Calculated properties

Calculations on ordered ZnSiAs0.5P1.5 [C2] with an optimally tuned hybrid (PBE-based, with a spin-orbit correction) yield a computed optimally tuned hybrid-functional separation between the lowest direct gap and the fundamental gap of 0.00 eV.
With an optimally tuned hybrid (PBE-based), we obtain for brookite (titanium dioxide) a computed optimally tuned hybrid-functional separation between the lowest direct gap and the fundamental gap of 0.00 eV, a tuned short-range exact-exchange mixing parameter of 21.2 % and a spread of the Wannier function used for tuning of 1.10 Å².